formula  space group  functional  remark  energy relative to the I4/mmm structure [meV/atom]
HfPd2Cu  P4/mmm  TPSS  doubtful: it includes the strain energy of another functional's geometry  83.97